Calculated properties

## the gas-phase reaction ScEtCl2 → ScCl2 + Et
PBE0-D3(BJ) results
Sc-C distance to the leaving ligand in the reactant: 2.119 Å
total Wiberg-Mayer bond order to the leaving ligand: 0.80
relaxed force constant of the bond that breaks: 193 N/m
Bader charge on the leaving ligand in the reactant: -0.49 e
electronic dissociation energy to unrelaxed fragments: 311 kJ/mol